HISS predicts that a Ge monovacancy complexed with a P-on-Ge substitution in zinc blende Si₀.₅Ge₀.₅ (chemically ordered alloy, total spin moment of 0 μ_B in the +1 charge state and 1 μ_B in the 0 charge state, with the 0 state in a metastable geometry) (remark: the same atoms are lower as another defect) has a mass-weighted atomic displacement between the relaxed +1 and 0 charge states of 4.07 amu^½ Å and a largest atom displacement on changing charge state, +1/0 of 0.31 Å.
r²SCAN gives Zn₂SnO₄ (P₄₁₂₂):Zr_Zn 6.25%, 1.5×10²¹ cm⁻³ (neutral dopant in a periodic supercell, site coordinated by 6 O, undoped r2SCAN lattice parameters, site symmetry 2, without SOC) (remark: not checked against measurements; another form is close in energy, and other methods may prefer it) an E_F − E_CBM of 1.814 eV.
rev-vdW-DF2 predicts that the reaction H2O* + I* → HI* + OH* on Ni/Si-terminated NiSi(010) (axes b < a < c) has a r(O···H) of the scissile bond in the transition structure of 2.95 Å, a TS H···I distance (bond formation) of 1.66 Å, a modulus of the imaginary harmonic frequency of the transition structure on a rigid slab of 112 cm-1, a total net Bader charge of the adsorbed species in the TS geometry of -0.76 e and a ZPE difference between transition state and initial state of -0.12 eV.
r2SCAN on HSE06 geometries predicts that a S-on-O substitution in monoclinic zirconia in P2₁/c, no. 14 (charge -1, spin 1/2, on the O site with 3 Zr at a mean 2.09 Å, about C1 symmetry, nucleus: Zr with 7 O at 2.07 to 2.28 Å, 3.17 Å from the atom with the most spin) (remark: hardly checked against measurements for such a metal; much of the isotropic part may be the PAW potential's error; the isotropic part is numerically unsure by about 3 MHz; the orbital term is left out, and may be large; the isotropic part lacks core polarization; in a test radical the isotropic part was over 25% off the all-electron value) has an isotropic ⁹¹Zr HFCC of 28.6 MHz.